According to r²SCAN's bands fitted to HSE06's (with spin-orbit coupling), spinel MgSc2Te4 has a band gap used in the calculation (HSE06 with spin-orbit coupling) of 0.81 eV.

According to r2SCAN, WCrB2 in Amm2 has a shear modulus of 208 GPa and a tensile modulus of 504 GPa.

At the r2SCAN level, Ba2Nb5O9 in P4/mmm shows an E_f of -2.82 eV/atom.

At the r2SCAN level, Ti6AuIn in Pm-3 shows an incompressibility of 125 GPa.

At the r2SCAN level, the (01-15) LiSc3Rh4 surface in R-3m shows a work function Φ of 3.74 eV.

According to r2SCAN, LuSi2 in Cmcm has an E_f of -0.48 eV/atom.

According to PBEsol, for the best-conducting or the mean polarisation, Ti5Sn3O in P63/mcm (wavelength: 633, thickness: 10) (remark: above a zero of ε1 at 0.78 eV that is too damped to count) has a first plasmon energy E_p (best-conducting or mean polarisation) of 15.46 eV.

According to r²SCAN+rVV10, β-MnS in F-43m has a density ρ of 3.45 g cm⁻³, a formation energy ΔE_cp relative to the most competing phases of -66 meV atom⁻¹ and an E_coh of 4.37 eV/atom. When it is measured, the density is 3.3 g/cm³ (β, cubic, 298 K). When MnS (phase not stated) is measured, the cohesive energy is 185 kcal/mol (four-coordinate structure).